Computed values

Mo(110) surface with a 1/2 ML (2×1) oxygen overlayer in threefold sites, surface Mo atom (bonded to 2 O and 10 Mo, and to O of the adsorbate; 1.1 Å below the adsorbate-free surface's top heavy atom) beside intact adsorbed OH, surface concentration Γ = 0.89 nm⁻²
functional: RPBE ΔSCF on r²SCAN+rVV10 geometries
Mo 3d5/2 binding energy (referenced to the Fermi level, calibrated to one measured line): 228.37 eV
Mo 3d5/2 binding energy shift relative to the substrate peak: 0.48 eV